compound; space group; method; remark; result
Li2BaGeO4; I-42m; rigid-ion Morse (force field); -; bulk elastic modulus 76 GPa
NaGdSe₂; No. 166; HSE06+SOC; -; theoretical bandgap energy 2.20 eV
HfIr₂; No. 65; PBEsol+SOC; -; near-Fermi-level density of states (DOS, window half-width ≈ 0.2 eV) 0.642 states/eV per atom
MgSeS; No. 8; PBEsol; doubtful: it relaxed to a cell whose proportions differ from the given one's by over 8%; theoretical bandgap energy 0.23 eV